Lu6Si4O17 [P2/c]; DFT (r2SCAN); oxygen 2p occupation number per atom: 5.1; centre of gravity of the occupied O 2p states with respect to the top of the valence band: -2.55 eV
RhFeTi2 [No. 123]; DFT (r2SCAN); volume per atom: 14 A^3/atom
Au3HfSc2 [No. 65]; DFT (r2SCAN); D(EF): 0.78 per eV per atom
La2TiPd3Sb4 [P-4m2]; DFT (r2SCAN); elastic tensor component C11: 111 GPa; elastic tensor component C12: 78.2 GPa; elastic tensor component C13: 88.2 GPa; elastic tensor component C33: 125 GPa; elastic tensor component C44: 33.7 GPa; elastic tensor component C66: 39.6 GPa
IrNiGe [No. 62]; DFT (r2SCAN); volume per atom: 13 A^3/atom
Mg3Au4Ga2 [C2/m]; DFT (r2SCAN); width of the energy range where the principal components of Re ε differ in sign: 0.00 eV; mean imaginary part of the interband dielectric function from 800 to 2500 nm: 44
CsNiAcF6 [Imma]; r2SCAN+U; size of the Ni NMR quadrupolar coupling CQ: 16.0 MHz; highest Ni NQR frequency: 7.99 MHz; EFG Vzz (Ac): -26.0 ×10²¹ V/m²; ηQ(Ac): 0.88
Pd2Ag5Ga [Pbam]; DFT (r2SCAN); lightness (L*): 84; color coordinate a*: 5; CIE b*: 11; chroma C*: 12
BaNiIrZn [R3m]; DFT (r2SCAN); D(EF): 0.60 per eV per atom
Ga4Cu3Sr2Ge [No. 115]; DFT (r2SCAN); N_4d(EF) of Sr in states/(eV·Sr atom): 0.43; N_3d(EF) of Cu in states/(eV·Cu atom): 0.11; N_4s(EF) of Ga in states/(eV·Ga atom): 0.050; N_4p(EF) of Ga in states/(eV·Ga atom): 0.45; N_4s(EF) of Ge in states/(eV·Ge atom): 0.048; N_4p(EF) of Ge in states/(eV·Ge atom): 0.22
BaTcO4 [I41/a]; DFT (r2SCAN); barium 5p occupation number per atom: 5.9; centre of gravity of the occupied Ba 5p states with respect to the top of the valence band: -12.59 eV; technetium 4d occupation number per atom: 4.4; centre of gravity of the occupied Tc 4d states with respect to the top of the valence band: -6.43 eV; oxygen 2p occupation number per atom: 4.8; centre of gravity of the occupied O 2p states with respect to the top of the valence band: -4.65 eV
CuBi2O4 [No. 108]; DFT (r2SCAN); CBM effective mass: 3.70 m_e